GdCu2O4 (I4_1/a, No. 88), point defect H_i⁰, 28-site supercell; HISS; net spin moment of the cell 33 μB; largest spin moment on one atom 6.949 μB
HfTi2Te6, 2D sheet; HSE06; theoretical gap between filled and empty levels 0.000 eV
Mg2HfIn (P4/mmm, No. 123), point defect V_Mg⁰, 32-site supercell; HSE06; density of states within about 0.4 eV of the Fermi level 0.386 states/eV per atom
RhPt3Cu12 (P4/mmm, No. 123); r2SCAN; energy of formation -0.1 eV/atom